DFT results

ordered Sc₀.₅Al₀.₅N (space group P4/mmm, tetragonal), (110) face, 17.2 Å thick layer
functional: DFT-r2SCAN
theoretical band gap: 1.5 eV

PdPtS₂Se₂ (space group P2₁/c, monoclinic), (001) face, 8.4 Å thick layer
functional: DFT-PBE
remark: doubtful: it includes the strain energy of another functional's geometry
surface energy: 0.6 J/m2

CuPt-type In₀.₅Ga₀.₅P, Hg incorporated on the In sublattice (Hg_In), site fraction 1/7
functional: DFT-PBE
lattice constant a: 4.034 Å
lattice constant c: 20.04 Å
mean distance from the doped site to its 4 nearest neighbours: 2.531 Å
change in volume per atom: -0.404 %

N₃Ti₂Zr (space group P3̄m1, trigonal), neutral antisite Zr on the Ti sublattice (Zr_Ti), 24-site supercell, all Δμ = 0 relative to the elemental phases
functional: revPBE
remark: doubtful: it includes the strain energy of another functional's geometry
formation energy: 0.4 eV